We ran PBEsol on BaMgSnAs2 (100) (space group Cmc21) (9.1 Å film) and found that its surface energy σ is 0.63 J m⁻².

We ran r2SCAN on TlMnCl3 (001) (space group Pnma) (7.2 Å film) and found that its electron affinity (EA) is 2.95 eV.

We ran PBEsol on a Pd-on-Pt substitution (PdPt) in Ir2Pt (space group P-3m1) (1 in 9) and found that its substitution energy E_sub is -0.01 eV.

When Ir6Rh6TiAl3 (space group Fmm2) is calculated with PET-OMAD-S (machine-learned potential), the polycrystalline shear wave velocity is 2.942 km/s and the Debye temperature (elastic) is 408.3 K.

When ordered Sr0.8Ca0.2Te (110) (space group I4/mmm) (6.6 Å film) is calculated with N12 (remark: doubtful: it includes the strain energy of another functional's geometry), the surface energy σ is 0.25 J m⁻².

When the (100) surface of CuAsSe (space group Pnma) (5.8 Å film) is calculated with optB88-vdW, the electronic density of states near the Fermi level (within about 0.2 eV) is 0.090 states/eV per atom.

We ran HSE06 on Fe2Pt3Ni (110) (space group P4/mmm) (3.8 Å film) (remark: doubtful: it includes the strain energy of another functional's geometry) and found that its surface energy σ is 1.97 J m⁻².

We ran r2SCAN on the (11-20) surface of KIrS2 (space group R3m) (16.6 Å film) and found that its surface energy σ is 0.92 J m⁻².

When a Hf-on-Ta substitution (Hf_Ta) in Ta2V2C3 (space group P-1) (1 in 10) is calculated with SevenNet-0 (machine-learned potential), the substitution energy E_sub is -0.69 eV.

When Nb2GaN (11-20) (space group P63/mmc) (7.8 Å film) is calculated with r2SCAN, the E_vac − EF is 3.67 eV.

When a neutral Al vacancy (VAl) in ordered In0.25Ga0.25Al0.5N (space group I-42m) (32-atom cell) is calculated with PBEsol, the total spin moment per cell is 1 Bohr magnetons and the maximum site-projected spin moment is 0.188 Bohr magnetons.

Experiment gives ZnTe (F-43m) an electron affinity of 3.5 eV (300 K). We ran HSEsol on ZnTe (010) (space group Pmmn) (6.6 Å film) and found that its electron affinity (EA) is 3.48 eV.

When a Zn-on-Mg substitution (ZnMg) (site 1 of 2) in Mg3Sc9O2 (space group P-3m1) (1 in 6) is calculated with r2SCAN, the substitution energy E_sub is -0.68 eV.

We ran PBEsol on CuAgAs2O4 (space group P1) (remark: doubtful: two programs disagree under PBEsol) and found that its νH is 0.287, its longitudinal sound speed in the polycrystalline material is 3.119 km/s, its polycrystalline shear wave velocity is 1.705 km/s and its Debye temperature (elastic) is 227.3 K.

When InBi2Te4 (space group R-3m) is calculated with HSE06+D3(BJ) (remark: doubtful: it includes the strain energy of another functional's geometry), the ΔEf is -0.24 eV atom⁻¹.

When a Hf-on-Ta substitution (HfTa) in Ta2Pt (space group I4/mcm) (1 in 16) is calculated with PBEsol, the substitution energy E_sub is -0.45 eV.

When neutral antisite Pd on the Cu sublattice (PdCu) in Pd5Au2Cu (space group Pbam) (32-atom cell, from the pure elements) is calculated with HSE06 (remark: doubtful: it includes the strain energy of another functional's geometry), the ΔEf is 0.42 eV.

We ran AM05 on a N-on-O substitution (NO) (site 4 of 6) in ordered Al2Ge0.5Si0.5O5 (space group Amm2) (1 in 30) (remark: doubtful) and found that its calculated max. energy gap near EF is 2.785 eV.

We ran HSE06 on NbPtSi (space group Pnma) and found that its electronic density of states near the Fermi level (within about 0.4 eV) is 0.417 states/eV per atom.

When a neutral C interstitial defect (C_i) in Ca3Ga4Al2 (space group C2/m) (27-atom cell) is calculated with PBEsol, the electronic density of states near the Fermi level (within about 0.4 eV) is 0.398 states/eV per atom.

We ran PBEsol+D3(BJ) on a (10-10)-cut slab of CaSn2 (about 12 Å thick, with Ga for the outermost Sn) (remark: doubtful) and found that its electronic density of states near the Fermi level (within about 0.2 eV) is 0.375 states/eV per atom.

When CePtIn (10-10) (space group P-62m) (6.5 Å film) is calculated with HSE06 (remark: doubtful: it includes the strain energy of another functional's geometry), the surface energy σ is 1.41 J m⁻².

We ran PBEsol on VGe (001) (space group P213) (7.2 Å film) and found that its surface energy σ is 1.85 J m⁻².

When RbK2Bi (space group P-6m2) is calculated with r2SCAN, the unit-cell parameter a is 6.231 Å, the c-axis length is 11.26 Å, the ρ is 3.269 g cm⁻³, the mean NN distance is 3.671 Å and the closest atom–atom distance is 3.597 Å.

We ran r2SCAN+SOC on HfTa2Nb2C5 (010) (space group C2/m) (9.0 Å film) (remark: doubtful: it includes the strain energy of another functional's geometry) and found that its surface energy σ is 1.61 J m⁻².

When a (100)-cut slab of SrB2C2 (about 8 Å thick ({110} on the underlying tetragonal axes), with Ga for the outermost B) is calculated with PBEsol, the mean NN distance is 1.803 Å, the geometric thickness (center to center of the outermost atoms) is 7.648 Å and the substituent–host NN distance in the slab is 1.880 Å.

When B substituting for Si (site 2 of 3) in Hf2WSi3C6 (space group P3m1) (1 in 9) is calculated with r2SCAN, the electronic density of states near the Fermi level (within about 0.4 eV) is 0.199 states/eV per atom.

When Ba2Ga2Al2Se5S3 (space group P1) is calculated with r2SCAN+D3(BJ) (remark: doubtful: it includes the strain energy of another functional's geometry), the energy of mixing ΔE_mix (reference states: BaGaAlS4 and BaGaAlSe4, both in space group P4/nbm) is 5.374 meV per atom.

When Co5CuGa4 (110) (space group P4/mmm) (8.0 Å film) is calculated with HSE12s (remark: doubtful), the E_vac − EF is 4.27 eV.

When neutral antisite Mg on the Pt sublattice (MgPt) (next to 4 Mg and 5 Sc) in MgSc3Pt2 (space group Pmc21) (24-atom cell) is calculated with optB88-vdW, the electronic density of states near the Fermi level (within about 0.4 eV) is 0.818 states/eV per atom.

We ran PBEsol+DMFT on HfMoSn2Se8 (space group C2/m) (remark: not the ground state) and found that its maximum dynamically screened moment of a d shell in the paramagnetic state is 1.298 Bohr magnetons, its highest instantaneous on-site magnetic moment of the d electrons is 2.147 Bohr magnetons and its ratio of the quasiparticle effective mass to the band mass is 1.931.

When TiRhPtAu (space group I-4m2) is calculated with PET-MAD-S 1.6 (machine-learned potential), the bulk modulus K is 195 GPa.